Calculated properties

## PtAuIn3 [P2/m]
PBEsol results
formation energy per atom: -0.33 eV per atom

## Sc<sub>3</sub>Te<sub>4</sub> [I-43d]
MACE-MPA-0 (machine-learned potential) results
formation energy per atom: -1.09 eV per atom

## WLa<sub>4</sub>Se<sub>2</sub>S [Fmmm]
r2SCAN results
formation energy per atom: -1.34 eV per atom

## Ga<sub>8</sub>Te<sub>5</sub>Se<sub>3</sub> [Pm], Pm order with 19% unlike pairs
rev-vdW-DF2 results
formation energy per atom: -0.39 eV per atom

## SnPb<sub>2</sub>S<sub>2</sub>Te [I4/mmm]
rMS-RPBEl results
formation energy per atom: -0.32 eV per atom

## BAl<sub>3</sub>AsSb<sub>3</sub> [P3m1]
PBEsol results
formation energy per atom: 0.21 eV per atom

## CClN [R3m]
LDA results
remark: doubtful: it includes the strain energy of another functional's geometry
formation energy per atom: 0.33 eV per atom

## Ga<sub>2</sub>ZnIr<sub>2</sub>Co<sub>2</sub>Ni [P4mm]
MACE-MPA-0 (machine-learned potential) results
formation energy per atom: -0.18 eV per atom

## Hf3TiC2S2 [P-3m1]
PBEsol results
formation energy per atom: -1.43 eV per atom

## Al<sub>2</sub>GaZr [P4/mmm]
MACE-MPA-0 (machine-learned potential) results
formation energy per atom: -0.48 eV per atom

## Ni<sub>3</sub>IrTi<sub>4</sub> [R-3m]
PET-OMat-S (machine-learned potential) results
formation energy per atom: -0.51 eV per atom

## Ni2ZnSn4 [R-3m]
HSE06 results
remark: doubtful: it includes the strain energy of another functional's geometry
formation energy per atom: -0.18 eV per atom

## V<sub>3</sub>Te [I-42m]
HSE06 results
remark: doubtful: it includes the strain energy of another functional's geometry
formation energy per atom: -0.03 eV per atom

## chalcopyrite InLiSe<sub>2</sub>
TM results
remark: doubtful: it includes the strain energy of another functional's geometry
formation energy per atom: -0.87 eV per atom

## MoSe<sub>3</sub> [Cmcm]
HSE06 results
remark: doubtful: it includes the strain energy of another functional's geometry
formation energy per atom: 0.03 eV per atom

## CuNi<sub>6</sub>Ti<sub>5</sub> [Immm]
BEEF-vdW results
remark: doubtful: it includes the strain energy of another functional's geometry
formation energy per atom: -0.32 eV per atom

## Pd<sub>4</sub>Rh<sub>5</sub> [I4/mmm]
PBEsol results
formation energy per atom: 0.10 eV per atom

## Sc2Rh4ZnPb [R-3m]
rev-vdW-DF2 results
remark: doubtful: it includes the strain energy of another functional's geometry
formation energy per atom: -0.64 eV per atom

## PdAg<sub>3</sub>PtNb [C2/m]
r2SCAN-L results
remark: doubtful: it includes the strain energy of another functional's geometry
formation energy per atom: -0.05 eV per atom

## PdRbCsH<sub>4</sub> [I-4m2]
r2SCAN results
formation energy per atom: -0.34 eV per atom

## AgSrBaAs [F-43m]
RPA@r2SCAN results
formation energy per atom: -0.81 eV per atom

## Ga<sub>2</sub>IrLa [Cmcm]
HSE06 results
formation energy per atom: -0.83 eV per atom

## Al<sub>4</sub>PtGdGe<sub>2</sub> [R-3m]
HSE06 results
formation energy per atom: -0.75 eV per atom

## Ti3Pd2Ni2P4 [Pm]
SCAN+rVV10 results
remark: doubtful: it includes the strain energy of another functional's geometry
formation energy per atom: -0.99 eV per atom